Computed values

r2SCAN+rVV10 run on KCuS (Pnma) finished: mass per unit volume = 2.62 g/cm3, E_hull (compound itself excluded from the hull) = 36 meV/atom, cohesive energy (E_coh) = 3.53 eV atom⁻¹
rev-vdW-DF2 run on triclinic TaI5 (P-1) finished: mass per unit volume = 5.88 g/cm3, E_hull (compound itself excluded from the hull) = -75 meV/atom; vs measured: TaI5 (hexagonal): density 5.8 g/cm³ (298 K)
DFT (r2SCAN) run on hexagonal Cr2VSe3 (P63/mcm) finished: magnetic moment = 0.00 μ_B/atom
DFT (r2SCAN) run on EuGdAs (I4/mmm) finished: mass per unit volume = 7.68 g/cm3, cohesive energy (E_coh) = 4.15 eV atom⁻¹, density of states at the Fermi energy = 0.881 per eV per atom
DFT (PBE) run on kalsilite-type KFeSiO4 finished: mass per unit volume = 2.78 g/cm3, E_hull (compound itself excluded from the hull) = -12 meV/atom, cohesive energy (E_coh) = 5.35 eV atom⁻¹
DFT (r2SCAN) run on tetragonal Nb4TcSi3 (I4/mcm) finished: mass per unit volume = 7.43 g/cm3, E_hull (compound itself excluded from the hull) = 29 meV/atom, cohesive energy (E_coh) = 6.43 eV atom⁻¹, density of states at the Fermi energy = 0.61 per eV per atom
r2SCAN+U run on monoclinic MoP2O7 (C2), element: Li finished: V_avg for Li intercalation = 3.67 V, Li intercalation capacity = 97 mAh/g
TASK run on NaIrS2 (R-3m) finished: calculated band gap = 1.82 eV